{"formula": "Zn2Cd3MgTe4S2", "sg": "Cm, #8", "xc": "GGA-PBEsol", "enthalpy of mixing ΔH_mix from the Cm end members MgCd3Zn2S6 and MgCd3Zn2Te6 [meV/atom]": 31.80, "harmonic average of the effective mass of holes over crystal directions [m0]": 0.263}